HSEsol run on tetragonal Ag-Pd-Au compound AgPdAu6 in No. 139 finished: atomic volume = 16.6 Å^3/atom
SCAN run on monoclinic hafnium palladium silicide (HfPdSi) in No. 12 (remark: doubtful: it includes the strain energy of another functional's geometry) finished: E_f = -0.92 eV/atom
GAM run on orthorhombic La-Y-Pt compound LaYPt2 in No. 38 finished: atomic volume = 24.9 Å^3/atom
r2SCAN run on tetragonal Nb-Au compound Nb5Au in No. 123 finished: density = 10.20 g cm⁻³, average nearest-neighbor distance = 2.834 Å, lattice parameter along the a axis = 3.363 Å, c-axis length = 9.519 Å, ⟨d⟩ from the Au site to its 14 NNs = 3.056 Å
PET-OMAD-S (machine-learned potential) run on WMoRh2 in P4/mmm finished: elastic tensor component C44 = 170.0 GPa, Poisson's ratio (Voigt–Reuss–Hill average) = 0.274, polycrystalline longitudinal sound velocity = 5.682 km s⁻¹, transverse elastic wave velocity in the polycrystal = 3.172 km s⁻¹, θD from the mean sound velocity = 432.7 K
LDA run on trigonal ordered In0.5Ga0.5Te in No. 156, (0001) in-plane biaxial strain of +2.4% (remark: without LO-TO splitting) finished: maximum zone-center phonon frequency (no LO-TO splitting) = 243 cm⁻¹
PBEsol run on monoclinic Ga2Al3Sb2As3 in No. 8, (001) in-plane biaxial strain of -0.5% finished: strain energy = 0.452 meV per atom, mean in-plane stress (negative in compression) = -0.581 GPa
PBEsol+SOC run on AlB2-type NbB2 in P6/mmm, -0.8% biaxial strain in the (10-10) plane (remark: without LO-TO splitting) finished: maximum zone-center phonon frequency (no LO-TO splitting) = 836 cm⁻¹
MACE-MPA-0 (machine-learned potential) run on orthorhombic ZnAg2SiS2Se2 in No. 42 finished: Hill-averaged shear modulus GH = 15.96 GPa, isotropic Young's modulus in the Voigt–Reuss–Hill (VRH) scheme = 43.41 GPa, highest zone-center phonon frequency of the computed cell = 425.5 cm⁻¹, Poisson's ratio (Voigt–Reuss–Hill average) = 0.360, polycrystalline longitudinal sound velocity = 3.924 km s⁻¹, transverse elastic wave velocity in the polycrystal = 1.837 km s⁻¹
PBEsol run on hexagonal scandium copper silicide (ScCuSi) in No. 194 finished: lowest ω_opt(Γ) (< 0 if imaginary) = -165.5 cm⁻¹
r2SCAN run on KSr2O6I in R-3, +0.75% biaxial strain in the (11-20) plane finished: strain energy = 0.535 meV per atom, mean in-plane stress (negative in compression) = 0.736 GPa
DSH run on tetragonal potassium indium bromide (K3InBr4) in No. 139, (001) in-plane biaxial strain of +3.6% finished: theoretical E_gap = 4.66 eV